Calculated properties

## fluorine-terminated m-HfO2(001) with a bridging F density of 7.6 nm⁻², surface Hf atom (bonded to 4 O and 2 F, and to O of the adsorbate; 1.0 Å below the adsorbate-free surface's top heavy atom) beside intact adsorbed H2O, coverage 0.95 per nm²
r2SCAN on r2SCAN+rVV10 geometries results
remark: one of several forms of this termination; the surface is metastable, as it has a lower form
net Bader charge of the hafnium atom in the ground state: 2.68 e
Q_Bader of Hf (final state, incl. core-hole charge): 2.85 e

## rhombohedral perovskite lanthanum aluminate, tantalum-on-aluminum substitution, with the pure elements as reservoirs
HSE06 results
remark: a hybrid suits this metal reservoir poorly; not checked against measurements
energy of defect formation with the Fermi level at the gap centre: 0.25 eV
ground-state defect charge for EF − EV = Eg/2: 2 e
defect formation energy at the valence band maximum (q = +2): -5.23 eV
defect formation energy at the valence band maximum (q = +1): -0.57 eV
defect formation energy at the valence band maximum (q = 0): 4.54 eV

## N dangling bond (backed by two Si) with added H near the interface of Si3N4 on the polar faces of GaN, 3.4 Å into the amorphous Si3N4 from interface 2, the N face, (000-1), of GaN against Si3N4
HISS results
remark: one site in one model; the defect moves or rebonds away from this site; its rebonding leaves an atom further out short of a bond; a lower structure may be missing; a form with H as a separate proton is probably lower; not checked against measurements
energy released on binding a free H atom when EF lies at the top of the GaN valence band: 2.97 eV

## amorphous In-Ga-Zn oxide (In:Ga:Zn = 10:1:1), Zn atom (bonded to 5 O; 3.86 Å from the defect) at an O vacancy holding one H (charge +1; as H on metal; the missing O was bonded to 3 In and 1 Ga; nearest metals Ga at 1.9 Å, In at 2.3 Å, In at 2.5 Å, In at 2.8 Å and In at 3.5 Å)
HSE06 on r2SCAN geometries results
remark: such values missed their lab check; a learned potential made the glass
⁶⁷Zn NMR quadrupolar coupling parameter C_Q: 15.7 MHz

## Si(100)-(2×1), with one Cl on each dimer atom, C atom (bonded to 2 H, and to Cl and Si of the surface) of intact adsorbed CH2, coverage 0.85 per nm²
HSE06 ΔSCF on r2SCAN+rVV10 geometries results
remark: not checked against measurements; at best metastable, as a reacted form is lower; less sure, as electrons probably drifted into a level that the hole pulls down
C 1s binding energy shift relative to C bonded to 4 H in gas-phase CH4: 0.34 eV

## single-layer MoS2 loaded with 2.9 nm⁻² of added F, recoil ejection of S2MoF3 from the surface, kick along the outward normal to the group S2MoF3 as a whole, which has 2 S-Mo bonds to the surface and whose S lies 3.93 Å below the highest atom, 1.40 nm² cell at 0 K, one trajectory after a recoil of 4.113 eV
r2SCAN molecular dynamics results
ΔE_pot at 27.66 fs: 0.59 eV
ΔE_pot at 60.35 fs: 1.56 eV
ΔE_pot at 99.58 fs: 2.56 eV
ΔE_pot at 158.42 fs: 2.97 eV

## CCHC* → CHC* + C* on N/Rh(111) (N precoverage = 6.0 nm⁻²), 1.01 nm² cell
harmonic transition-state theory on rev-vdW-DF2 results
remark: this method missed its lab check on clean surfaces' barriers; the layer has a lower arrangement that the search missed
log10 of the rate constant of the forward reaction in s⁻¹ at 200 °C: -2.6
log10 of the rate constant of the forward reaction in s⁻¹ at 300 °C: 0.3
log10 of the rate constant of the forward reaction in s⁻¹ at 400 °C: 2.3
log10 of the reverse rate constant in s⁻¹ at 300 °C, per site at unit coverages: 5.7

## hydroxylated α-Al2O3(0001), with 15.3 bridging OH per nm², C atom (in C4H10O2Sb; bonded to 2 H, O and C; one of 2 alike) of the adsorbed product of the step O-H* + Sb(OEt)3 → O-Sb(OEt)2* + EtOH, coverage 0.73 per nm²
r2SCAN ΔSCF on r2SCAN+rVV10 geometries results
remark: not checked against measurements; the product may have lower forms; less sure, as electrons probably drifted into a level that the hole pulls down
core-level C 1s binding-energy shift (relative to C bonded to 2 H, O and C in gaseous Sb(OEt)3): -1.37 eV
final-state (screening) part of the C 1s shift (relative to C bonded to 2 H, O and C in gaseous Sb(OEt)3): -0.74 eV

## gaseous GeH2(NMe3), name: dihydrido(trimethylamine)germanium
binary-encounter-Bethe (BEB) theory on G0W0 levels//ωB97X-D3(BJ) results
remark: not checked against measurements
total electron ionization cross section at 50 eV: 16.2 Å²
total electron ionization cross section at 70 eV: 16.6 Å²
total electron ionization cross section at 100 eV: 15.7 Å²
total electron ionization cross section at 200 eV: 12.0 Å²
total electron ionization cross section at 500 eV: 6.87 Å²
total electron ionization cross section at 1000 eV: 4.12 Å²

## [Hf(C6H4NO2)(OH)5]²⁻ anion in water, pentagonal bipyramidal, singlet, ligand bound by 1 carboxyl O and 1 ring N; ligand, in any protonation state: picolinate
B3LYP-D4/C-PCM with no outer waters results
distance from the Hf center to the coordinated carboxyl oxygen: 2.318 Å
bond length d(Hf–N) to the ligand's ring donor atom: 2.545 Å
shortest Hf–O(hydroxide) distance: 2.098 Å
longest Hf–OH bond: 2.138 Å

## H-terminated InN(0001) apart from the reaction site, reaction Cl* + H* → HCl(g) (recombinative desorption) at two neighbouring top atoms (In-Cl and In-H), H on three top atoms in four, 1.30 nm² cell
r2SCAN+rVV10 results
ZPE(separated products) − ZPE(initial state): -0.03 eV

## gallium nitride, pair made of a cadmium-on-gallium substitution and a calcium-on-gallium substitution, charge -1, spin 1/2, about Cs symmetry, nucleus: N with 4 Ga at 1.93 to 1.96 Å, 2.91 Å from the atom with the most spin, mean of 2 alike
PBEsol on HSE06 geometries results
isotropic hyperfine parameter A_iso of ¹⁴N: 1.47 MHz
nitrogen-14 anisotropic hyperfine parameter (A∥ − a)/2: 2.29 MHz
CQ(¹⁴N): 0.32 MHz
local spin population from Voronoi analysis: 0.042 electrons